DFT results

Within GGA-PBEsol, PbZn7O8 (space group P3m1) (+1.5% biaxial strain in the (0001) plane) is found to have a calculated energy gap of 1.1 eV. MnPbNaH6 (space group F-43m) was studied in RPA@PBEsol (remark: doubtful: it includes the strain energy of another functional's geometry), where its formation energy per atom equals 0.1 eV/atom. Within HSE, LaNaK2F6 (space group I4/m) is found to have a calculated Eg^dir of 8.339 eV. Within r²SCAN, Pt4Mg2B (space group Cmmm) ((001) in-plane biaxial strain of -1%) is found to have a distance from Pt to its farthest first-shell neighbor of 2.120 Å and a strain along the (001) plane normal of 0.705 %. Within N12, PdTe2O6F2 (space group P-3) is found to have a calculated energy gap of 0.0 eV. Within r²SCAN, FePTe (space group P21/c) is found to have a bulk modulus K of 130 GPa. Within r²SCAN, RhCrV2Ta2 (space group Pm) is found to have a unit-cell edge length a of 4.324 Å, a lattice constant b of 4.331 Å, a c-axis length of 5.157 Å, a theoretical density of 11.71 g/cm^3 and a mean nearest-neighbour distance of 2.628 Å. LiO2Br (space group P42/ncm) ((001) in-plane biaxial strain of -1.2%) was studied in LDA (remark: doubtful: it relaxed to a cell whose proportions differ from the given one's by over 8%), where its strain energy Es equals 0.891 meV per atom and its half-trace of the in-plane stress tensor (compression negative) equals -1.028 GPa. Within MACE-MPA-0 (machine-learned potential), Al2CuPd6 (space group Fmmm) is found to have a formation energy per atom of -0.6 eV/atom. Within r2SCAN+D3(BJ), C10H14O4Pt (space group P-1) (remark: doubtful) is found to have a me* of 2.67 mₑ. YBaSe2H (space group P4/mmm) was studied in r²SCAN, where its calculated Eg^dir equals 2.257 eV. Within GGA-PBEsol, MnMoWV (space group P42/mmc) is found to have a N(E) within ~0.2 eV of EF of 0.482 states/eV per atom.